First-principles data

When GaAsH2Cl2 (space group Imm2, orthorhombic) is calculated with r2SCAN+D4, the formation energy is -0.65 eV/atom. When RbKGe2Cl6 (space group P21/m) is calculated with r2SCAN+rVV10, the magnetic moment is 0.00 μB/atom. We ran Boltzmann equation in PET-MAD, on a structure that the potential relaxed and DFT didn't on Li2TiO3 (space group Cmc21) (temperature: 300) and found that its share of the lattice thermal conductivity that is tunnelling between modes at 300 K by the Boltzmann equation in a learned potential is 3 %, its share of the heat-carrying phonons' scattering that is by four-phonon collisions at 300 K by the Boltzmann equation in a learned potential is 5 % and its free path beyond which half of the heat is carried at 300 K by the Boltzmann equation in a learned potential is 29.1 nm. We ran r2SCAN on Sc3Li10TeBr17 (space group I-4c2, tetragonal) and found that its volume is 25.1 Å³/atom. When intermetallic RhPtBe2 (space group Fm-3m, cubic) is calculated with r2SCAN, the volume is 10.8 Å³/atom. We ran PBEsol on LiCdSb (space group F-43m) and found that its magnetic moment is 0.00 μB/atom. We ran r2SCAN on Li2Be2SiTe5 (space group C2) and found that its electron effective mass is 0.97 m_e. When LiTbCr2O8 (lithium terbium chromium oxide) (space group P-4n2, tetragonal) is calculated with HSE06 (remark: 4f levels left out), the calculated least direct gap is 3.96 eV.